[rev-vdW-DF2] Ni₁₀Al₂Se₃S in No. 38: density of states within about 0.4 eV of the Fermi level = 0.574 states/eV per atom, energy of mixing from Ni5AlSe2 and Ni5AlS2 in the I4/mmm structure = -0.640 meV/atom
[MACE-MPA-0 (machine-learned potential)] NaAg₂Bi₃ZrS₈ in No. 12: bulk modulus = 44 GPa
[DFT-PBEsol] LaY₃O₆ in No. 146, neutral Liᵢ defect, 30-atom supercell, referenced to the pure elements: defect formation energy = 1.59 eV
[DFT (LDA)] SnHgMg₂S₃Te in No. 44 (remark: doubtful: it includes the strain energy of another functional's geometry): energy of mixing from Hg2Mg2S3Te and Sn2Mg2S3Te in the P4mm structure = 2.400 meV/atom
[PET-MAD-S 1.6 (machine-learned potential)] HgZnTe2 in P1, neutral Hg vacancy (site 2 of 3), 24-atom cell, from the pure elements: defect formation energy = 1.46 eV
[HSE12] Pt₃B in No. 182, Se_B defect, 1/6 substitution: density of states within about 0.4 eV of the Fermi level = 0.295 states/eV per atom
[DFT-r2SCAN] Mg2SeTe in P4/mmm, Sb substituting for Se, 6.25% Sb: calculated widest gap near the Fermi level = 0.490 eV, calculated gap between filled and empty levels = 0.490 eV
[TASK] Co₇Ag₅Cu₂ in No. 156: density of states within about 0.4 eV of the Fermi level = 0.579 states/eV per atom, spin polarisation near the Fermi level = -57.62 %, largest spin moment on one atom = 2.024 μB
[DFT-r2SCAN] CsSr₂SbO₅ in No. 71: lattice constant a = 4.104 Å, lattice constant b = 6.442 Å, lattice constant c = 11.27 Å, density = 5.682 g/cm³, mean distance to the nearest neighbour = 2.238 Å, mean distance from Sb to its 6 nearest neighbours = 2.015 Å
[r2SCAN+SOC] NbMo3 in P4/mmm, neutral Nb vacancy, 32-atom cell: density of states within about 0.4 eV of the Fermi level = 0.651 states/eV per atom
[HISS] MgLa2Y in C2/m, (100) surface, 7.8 Å film: work function = 3.05 eV
[AM05] Hf₂NbMoC₄ in No. 160, (112̄0) surface, 6.4 Å thick layer: density of states within about 0.2 eV of the Fermi level = 0.429 states/eV per atom
[DFT-PBEsol] ordered Ba₀.₅Sr₁.₅Zn in No. 99, (1 1 0) surface, 11.1 Å thick layer (remark: doubtful): density of states within about 0.2 eV of the Fermi level = 1.069 states/eV per atom
[DFT-r2SCAN] BeAg2SiSe4 in I-4: mean electron mass = 0.17 electron masses
[PET-OMat-S (machine-learned potential)] 1T-palladium diselenide, (112̄0) surface, 3.8 Å thick layer: surface energy = 0.34 J/m²
[DFT-HSE06] MnNi₃ in No. 194, (0001) surface, 4.0 Å thick layer: net moment = 1.75 μB per atom